{"compound": "hexagonal Sr3PtCu2As3 (strontium platinum copper arsenide)", "space_group": "P-62m", "method": "r²SCAN+rVV10", "magnetic moment per atom [μB per atom]": 0.00}
{"compound": "orthorhombic ScV2B2C", "space_group": "Cmmm", "method": "DFT (r2SCAN)", "magnetic moment per atom [μB per atom]": 0.00}